Computed values

Formula; Functional; Remark; Transition-state energy relative to the adsorbed reactant [eV]
surface reaction CH₂C(CH₂)CH₂O_ads → CH₂C(CH₂)CHO_ads + H_ads on single-crystal Ru(0001); optB88-vdW//rev-vdW-DF2; the same calculation in rev-vdW-DF2 missed its lab check; 0.38